Simulation summary

Compound & Symmetry & System & Theory & Remark & Result \\
\hline
zinc blende GaN co-doped with 4.17% Ca and 4.17% Sn on the cation sites & - & fully relaxed, single Ga$_{44}$Ca$_{2}$Sn$_{2}$N$_{48}$ SQS & r2SCAN & the same calculation in HSE06 missed its lab check & theoretical band gap (counting any defect levels) 1.36 eV \\
a-In-Zn-O (cation ratio In:Zn = 2:1) & - & O atom (bonded to 3 In and 1 Zn; 3.42 Å from the defect) at interstitial H (charge -1; as a hydroxyl; nearest metals Zn at 2.2 Å, In at 2.3 Å, In at 2.4 Å, In at 2.6 Å and Zn at 2.7 Å) & LAK on r2SCAN geometries & such values missed their lab check; a learned potential made the glass; it may ionize in a larger cell; metals trap two of the electrons, and in HSE06 such forms are almost never as stable as charge +1; includes a lasting rearrangement of the glass & quadrupole coupling C_Q of ¹⁷O 2.17 MHz \\
H$_{2}$O$_{2}$-induced Ge–Ge bond oxidation in a Ge(OH)F$_{2}$-GeH$_{3}$ cluster modeling elemental Ge under aqueous conditions & - & microsolvated by 3 additional H2O, c(etchant) = 1 mol/L, oxidation in multiple steps & LC-ωPBE-D3(BJ)/SMD//B3LYP-D4 & this method missed its lab check; the change with temperature is unreliable; B3LYP-D4 and ωB97M-V disagree, so the saddle may be misplaced; a lower path may exist; ωB97M-V's barriers for Ge and SiGe are far above those from measured etch rates & log10 of the Eyring rate per bond in s⁻¹ (80 °C, 1 mol/L of etchant) -9.9 \\
a-In-Ga-O (cation ratio In:Ga = 2:1) & - & 14 O atoms (those within 4 Å of the defect) at an O vacancy (charge 0; the missing O was bonded to 3 In and 1 Ga; nearest metals In at 2.0 Å, In at 2.1 Å, In at 2.1 Å, Ga at 2.3 Å and Ga at 4.0 Å) & r2SCAN & not checked against measurements; a learned potential made the glass; it may ionize in a larger cell & mean initial-state O 1s binding-energy shift (relative to the same atoms without the defect) 0.11 eV \\
titanium monocarbide (TiC) & #225 & decohesion between adjacent (111) planes, fracture surfaces ending in C and Ti layers respectively, originally 1.25 Å apart & r2SCAN & not checked against measurements; r2SCAN probably overstates the clean faces' magnetism; the clean faces are a reconstruction, which may need heat to form & relaxed work of separation (both faces together, in the 1×1 cell) 10.25 J/m² \\
diamond(100)-(2×1), with one H on each dimer atom, after adsorbing 15.8 O per nm² & - & reaction H2O(g) → O(surface) + H2(g), 1.01 nm² cell & HSE06//r2SCAN+rVV10 & r2SCAN+rVV10 missed its lab check on metals & mean reaction energy (from zero up to this coverage) 1.03 eV \\
the reaction SiI3CH3* → CH3* + SiI3* on Si/Ti-terminated C54-TiSi2(131) (axes a < b < c) & - & - & r2SCAN+rVV10//rev-vdW-DF2 & the same calculation in rev-vdW-DF2 missed its lab check; it probably has a faster way to split; only an estimate, as no saddle converged & energy of the transition state relative to the gas-phase reactant -1.95 eV \\
CNH$_{2}$(a) → CNH(a) + H(a) on the Si-terminated (110) face of Mo$_{5}$Si$_{3}$ & - & - & RPBE//rev-vdW-DF2 & - & activation barrier from the adsorbed reactant 1.74 eV \\
Al(CH$_{3}$CH(CH$_{2}$)CH$_{3}$)F* → Al(CH$_{3}$CH(CH$_{2}$)CH$_{3}$)* + F* on the Al-terminated D0_23-ZrAl$_{3}$(110) surface & - & - & rev-vdW-DF2 & this method missed its lab check & activation barrier from the adsorbed reactant 0.41 eV \\
freestanding Hf$_{0.5}$Zr$_{0.5}$O$_{2}$ membrane with (101) faces and 8 cation layers, derived from the tetragonal P42/nmc polymorph & - & planes indexed in a 3.6 × 3.6 × 5.2 Å lattice, alternating hafnium and zirconium planes, 2 F replacing oxygen at each of 4 site(s) per 45 Å² per face & one-shot HSE06 on r2SCAN+rVV10 orbitals and geometries & not checked against measurements; it may have no barrier to the lower form; only metastable; the k-mesh can miss a band edge & electron affinity (face with the higher vacuum level) 3.46 eV; electron affinity (face with the lower vacuum level) 3.36 eV \\
gas-phase dissociation HfF4(NCMe) → HfF4 + MeCN & - & NCMe: acetonitrile & CCSD(T)//ωB97X-D3(BJ) & not checked against measurements & bond dissociation energy at 0 K 0.82 eV \\
α-cristobalite SiO$_{2}$(101) surface with 4.9 single silanol groups per nm² & - & band of the Ru-C stretch of CH bonded to two C and Ru (one mode per cell) at the reacting site before the step O-Ru(C5H5)* + H2O → O-Ru(OH)* + CpH (earlier: RuCp2 binds at O-H and loses Cp as CpH), 1.6 nm² supercell & rev-vdW-DF2 & such values missed their lab check in r2SCAN+rVV10; less sure, as it couples to atoms that were held & harmonic wavenumber 447 cm-1 \\
initially bare Au(111), after adsorbing 3.4 O per nm² & - & reaction H2O(g) → O(surface) + H2(g), 0.87 nm² cell & r2SCAN+rVV10 & this method missed its lab check; a rebuilt layer, which a real surface needn't reach & mean reaction energy (from zero up to this coverage) 2.35 eV \\
post-reactive complex in the gas-phase reaction of IrF$_{6}$ with CH$_{3}$SH to give Ir(CH$_{3}$S)F$_{5}$ and HF & - & S = 3/2 & ωB97X-D3(BJ) & - & entropy at 298 K and 1 bar relative to the separated reactants -119.8 J/(mol K); total Hirshfeld charge on the first reactant's atoms -0.54 e; net spin population on the first reactant's atoms 2.12 \\
β-silicon nitride & #176 & bismuth incorporated on the silicon sublattice (Bi$_\text{Si}$), q = -1, Bi relaxed into a vacancy–Bi_i-like complex, phonon–electron scattering omitted, n$_{def}$ = 1 × 10^20 cm^-3, directional avg. & r2SCAN + T-matrix and Boltzmann transport & this method missed its lab check on dopants that give free carriers; this method makes the pure crystal's conductivity far too high & lattice thermal conductivity at 300 K (with only the defect's mass change) 64.8 W/(m K) \\
pre-reactive complex in the gas-phase reaction of HfI$_{4}$ with CH$_{3}$C(O)OH forming Hf(CH$_{3}$C(O)O)I3 and HI & - & 2S+1 = 1 & ωB97X-D3(BJ) & - & H-I distance (bond that the reaction forms) 2.44 Å; H-I Mayer bond order (bond that the reaction forms) 0.17 \\